DFT results

HSE06 on r2SCAN geometries predicts that an H atom (neighbours Zn at 1.61 Å (which has 3 O), Zn at 2.21 Å (4 O), In at 2.34 Å (6 O); nearest O at 2.34 and 2.52 Å) at an O vacancy with one H 4.3 Å away (charge 0; as H on metal; the missing O was bonded to 2 In and 2 Zn; the metals nearest to the vacant site are Zn at 1.9 Å, In at 2.1 Å, Zn at 2.2 Å, Zn at 2.6 Å and Zn at 3.2 Å) in amorphous indium gallium zinc oxide with an atomic ratio of In:Ga:Zn = 1:1:2 (remark: a learned potential made the glass; it may ionize in a larger cell; this form is never the stable one in HSE06) has a local s spin magnetization inside the PAW sphere of 0.007 electrons.

DFT-PBEsol gives the band of the symmetric N-H stretch of hydrogen-bonded NH2 bonded to Si (one mode per cell) at the reacting site after the step N-H* + SiMe3(NMe2) → N-SiMe3* + HNMe2 on β-Si3N4(10-10) covered with NH2 (4.5 nm⁻²) and NH (4.5 nm⁻²) (cell area 1.3 nm²) (remark: not checked against measurements; the product may have lower forms; rough, from few k-points) an absolute IR intensity A per cell (E ∥ surface, both directions summed) of 230 km/mol.

ωB97X-D3(BJ) gives the gas-phase reaction Ru(cyclo[CHCHCHCHN])(EtCp) + SiH(OSiH3)3 → RuH(cyclo[CHCHCHCHN]) + Si(OSiH3)3(cyclo[C(CH2CH3)CHCHCHCH]) (second reactant: a molecular model of a hydride; surface modeled: silica) a molar entropy of the transition structure for elementary step 2 of 2 on the singlet PES relative to the separated reactants (298 K, 1 bar) of -227.2 J/(mol K) and a zero-point correction to the barrier measured from the separated reactants for step 2 of 2 on the singlet pathway of 2.5 kJ/mol.

harmonic transition-state theory on optB88-vdW//rev-vdW-DF2 predicts that CpRu(CO)2Et* → CpRu(CO)2(C2H4)* + H* on Ru(10-15) with 8.9 NH per nm² preadsorbed (surface cell area 1.69 nm²) (remark: the same calculation in rev-vdW-DF2 missed its lab check on clean surfaces' barriers; may be too fast, as any rise to the separated fragments isn't counted) has a base-10 logarithm of the forward reaction rate constant in s⁻¹ at 200 °C of 4.9, a base-10 logarithm of the forward reaction rate constant in s⁻¹ at 300 °C of 6.2, a base-10 logarithm of the forward reaction rate constant in s⁻¹ at 400 °C of 7.1 and a log10(sr) at 300 °C, with sr the reactive sticking coefficient without blocking by the layer of -0.6.

RPBE//r2SCAN+rVV10 predicts that the reaction Zn(CF3COO)2* → Zn vacancy + Zn(CF3COO)2(g) at a top Zn atom (originally bonded to 5 F) on ZnF2(110) (1.65 nm² surface cell) (remark: not checked against measurements; a state may be metastable) has an E_des of the etch product of 0.70 eV.

DFT-r2SCAN predicts that an O atom (bonded to 3 In and 1 Zn at 2.01 to 2.55 Å) in amorphous In-Ga-Zn oxide (In:Ga:Zn = 5:1:6) (defect-free, quenched sample 6) (remark: such values missed their lab check; a learned potential made the glass) has a ¹⁷O quadrupole coupling constant (C_Q) of 1.03 MHz and an EFG asymmetry parameter η of 0.50.

DFT-r2SCAN gives C substituting for O near the a-SiO2/a-InGaZnO4 interface (1.7 angstroms inside the InGaZnO4 (amorphous) from interface 1) (remark: one site in one model; a metastable level in HSE06; the glass itself may hold the carrier; includes a wider rearrangement of the stack; an unsure charge correction; the same calculation in HSE06 missed its lab check) an Et − Ev (+5/+4), a-InGaZnO4 of 0.36 eV.

transition-state theory on HSE06-D3(BJ)//r2SCAN+rVV10 with a ωB97M-V cluster correction gives the reaction O-Sn(NMe2)2(OH)* + H2O → O-Sn(NMe2)(OH)2* + HNMe2 (co-reactant's ligand exchange; following O-H* + Sn(NMe2)4 → O-Sn(NMe2)3* + HNMe2 and then O-Sn(NMe2)3* + H2O → O-Sn(NMe2)2(OH)* + HNMe2; the grafted Sn is bonded to one O of the surface) on α-cristobalite SiO2(101) with 4.9 single silanols per nm² (1.63 nm² cell) (remark: r2SCAN+rVV10 missed its lab check on barriers; the products lie above the transition state) a log10 reaction rate (s⁻¹ per free site, from the gas, 1 Torr, 100 °C) of 4.7, a log10 reaction rate (s⁻¹ per free site, from the gas, 1 Torr, 200 °C) of 3.7, a log10 reaction rate (s⁻¹ per free site, from the gas, 1 Torr, 300 °C) of 3.1, a log10 reaction rate (s⁻¹ per free site, from the gas, 1 Torr, 400 °C) of 2.7, a decadic logarithm of the unimolecular rate constant (s⁻¹) for reaction of the adsorbed complex at 100 °C of 7.0 and a decadic logarithm of the unimolecular rate constant (s⁻¹) for reaction of the adsorbed complex at 200 °C of 8.0.

optB88-vdW//rev-vdW-DF2 predicts that H transfer to the surface (SiH3N(CH3)2* → SiH2N(CH3)2* + H*) on the Si-terminated TaSi2(10-12) slab with a preadsorbed F layer of 15.7 atoms nm⁻² (surface cell area 1.53 nm²) (remark: the same calculation in rev-vdW-DF2 missed its lab check on clean surfaces' barriers; the layer has a lower arrangement that the search missed; the barrier may be too high, as the path starts above the reactants' lowest state; the surface itself rearranges; counts from the reactant's rearranged layer; the top may be too high, as its layer is in a higher form than the reactant's; the search may have missed a lower arrangement of the layer; may include a further rebuilding of the surface; any barrier to entering the layer is left out) has an ETS relative to the gas-phase reactant of 0.01 eV.

DFT-r2SCAN predicts that diffusion of the pair of substitutional Ta and a vacancy on Al sites in bulk L12 Al3Sc (remark: not checked against measurements) has an energy barrier for migration of 1.56 eV.

r2SCAN-D4//ωB97X-D3(BJ) predicts that the reactant complex of the gas-phase protolysis Rh(C2H4)2Cp + CH3C(O)OH → Rh(CH3C(O)O)(C2H4)2 + CpH (spin multiplicity 1) (remark: not checked against measurements) has an enthalpy at 298 K with respect to the infinitely separated reactants of -36.0 kJ/mol.

DFT-r2SCAN gives GaP (F-43m) with Ge replacing 1.56% of the Ga atoms (3.9×10²⁰ cm⁻³) (periodically doped with neutral impurities, r2SCAN cell parameters from before doping, excluding SOC) (remark: not checked against measurements; its carriers are neither clearly free nor bound; the conduction band edge is ill-defined) a doping-induced energy shift of the bottom level of the split CB edge manifold of -0.100 eV, a Bloch spectral weight of the lowest-lying level of the split CB edge of 58 %, an E(2nd-lowest split CBM level, doped) − E_CBM(undoped) of 0.047 eV and a spectral weight of the second-lowest CBM-derived level of 37 %.